Calculations on CoPdGeSi (P4mm, no. 99) with DFT-PBE (remark: doubtful) yield a density of states within about 0.2 eV of the Fermi level of 0.520 states/eV per atom.

Calculations on ScNbB₂ (Pmn2₁, no. 31) with DFT (LDA) yield a density of states within about 0.2 eV of the Fermi level of 0.599 states/eV per atom.

Calculations on the (0001) surface plane of hcp zinc (film 16.8 angstroms in thickness) with DFT-PBE (remark: doubtful) yield a density of states within about 0.2 eV of the Fermi level of 0.198 states/eV per atom.

Calculations on the (101̄0) surface plane of VMoN₂ (P6₃/mmc, no. 194) (film 9.7 angstroms in thickness) with DFT-r2SCAN yield a density of states within about 0.2 eV of the Fermi level of 0.553 states/eV per atom.